First-principles data

| crystal | symmetry | case | method | remark | Franck–Condon relaxation energy in charge state +1 after a vertical transition from charge state 0 [eV] | dimensionless Huang–Rhys coupling constant S for the defect relaxing in charge state +1 from its charge 0 geometry | effective mode energy in charge state +1, one-dimensional +1/0 configuration coordinate [meV] | Franck–Condon relaxation energy in charge state 0 after a vertical transition from charge state +1 [eV] | dimensionless Huang–Rhys coupling constant S for the defect relaxing in charge state 0 from its charge +1 geometry | effective mode energy in charge state 0, one-dimensional +1/0 configuration coordinate [meV] |
|---|---|---|---|---|---|---|---|---|---|---|
| monoclinic InGaZnO$_{4}$ | P2/m, monoclinic | Sb$_{\mathrm{Ga}}$ defect, cation-ordered structure, total magnetic moment 1 μB for q = +1 and 0 μB for q = 0 | DFT-HSE06 | one charge is never the lowest (negative U); such values missed their lab check | 1.14 | 41 | 24 | 0.89 | 29 | 25 |